We ran PBEsol on Pr2ZnSi [P4/mmm] and found that its theoretical density is 7.046 g/cm3, its avg. NN distance r<sub>NN</sub> is 3.073 Å, its unit-cell parameter a is 4.803 Å, its lattice parameter c is 3.834 Å and its ⟨d⟩ from the Pr site to its 14 NNs is 3.274 Å.

We ran r²SCAN+D3(BJ) on CSe2 [Cmce] and found that its electron band mass is 1.13 m₀.

We ran mBJ on Mg4Zn3O7 [R-3m] (-3% biaxial strain in the (0001) plane, other dimensions held) and found that its theoretical E<sub>g</sub>^dir is 4.543 eV.

We ran LDA on a freestanding sheet of ZrS<sub>2</sub> (on the lattice of SnS2) and found that its theoretical electronic band gap is 1.06 eV.

We ran PBEsol on GeTeF<sub>6</sub> [R-3] (at 5 GPa) and found that its directional harmonic mean hole mass ⟨1/m<sub>h</sub>*⟩⁻¹ is 0.493 m₀.

We ran SevenNet-l3i5 (machine-learned potential) on MnRuIrGa [R3m] and found that its stiffness matrix element C44 is 45.79 GPa, its Hill-averaged Poisson ratio is 0.399, its longitudinal wave velocity of the polycrystalline aggregate is 4.975 km s⁻¹, its polycrystalline shear wave velocity is 2.043 km s⁻¹ and its θ<sub>D</sub> from the mean sound velocity is 286.5 K.

We ran PBEsol on Hf<sub>2</sub>SiGeO<sub>8</sub> [I-4m2] and found that its E<sub>form</sub> is -3.01 eV per atom.

We ran HSE06 on Cs<sub>2</sub>PdF<sub>3</sub>Br [Amm2] (-2.25% biaxial strain in the (001) plane) and found that its theoretical E<sub>g</sub>^dir is 3.415 eV, its E<sub>strain</sub> is 3.395 meV/atom and its mean biaxial stress (tension positive) is -0.824 GPa.

When Lu2ScAlO6 [C2/m] (+1.5% uniaxial strain along [010]) is calculated with DD-r²SCANH, the theoretical E<sub>g</sub>^dir is 6.619 eV.

We ran vdW-DF on In<sub>4</sub>Ga<sub>2</sub>Se<sub>5</sub>S [P3m1] (at 2 GPa) and found that its electron band mass is 0.10 m₀.

We ran HSE06 on SrCaZr<sub>3</sub>O<sub>8</sub> [Cm] and found that its E<sub>form</sub> is -3.42 eV per atom.

When In3BN2P2 [P3m1] (at 6 GPa) is calculated with r²SCAN, the unit-cell parameter a is 3.517 Å, the lattice parameter c is 12.10 Å, the theoretical density is 5.702 g/cm3, the avg. NN distance r<sub>NN</sub> is 2.019 Å, the min. B–1NN distance is 1.534 Å and the longest center-to-vertex distance in the B coordination polyhedron is 1.534 Å.